Calculated properties

According to G₀W₀@r2SCAN, ScSbO4 (P2/c, No. 13) has a calculated band gap by G0W0 of 4.58 eV. At the G₀W₀@r2SCAN level, GeSi7C8 (F-43m) shows a calculated band gap by G0W0 of 2.63 eV. At the G₀W₀@r2SCAN level, Cd6Zn(SH)S6Cl (Cm) shows a calculated band gap by G0W0 of 2.86 eV. According to G₀W₀@r2SCAN, CsMgScSe2S (P21/m) has a calculated band gap by G0W0 of 3.80 eV. At the G₀W₀@r2SCAN level, PrNaTe2 (I4/mcm, No. 140) (remark: 4f levels left out) shows a calculated band gap by G0W0 of 0.64 eV. According to G₀W₀@r2SCAN, AlSm3O6 (Cmc21, No. 36) (remark: 4f levels left out) has a calculated band gap by G0W0 of 6.52 eV. According to G₀W₀@r2SCAN, Bi2SF4 (Cmc21, No. 36) has a calculated band gap by G0W0 of 3.20 eV. According to G₀W₀@r2SCAN, MoNb6TiO20 (Pm, No. 6) has a calculated band gap by G0W0 of 3.38 eV.